| formula | space group | functional | bulk modulus [GPa] |
|---|---|---|---|
| Ca1 La1 N2 Ni1 | Cmcm, #63 | r2SCAN meta-GGA | 96 |